Computed values

intermetallic TiMnRhPb [F-43m, cubic]
functional: vdW-DF3-opt2
average DOS within approximately ±0.2 eV of the Fermi level: 0.456 states/eV per atom
avg. Fermi velocity vF: 1.522 10⁵ m/s